DFT results

Ti2Nb2VFe [C2/m]
functional: AM05
remark: doubtful: it includes the strain energy of another functional's geometry
ΔH_mix relative to Ti2V3Fe (R-3m) and Ti2Nb3Fe (R-3m): 25.79 meV/atom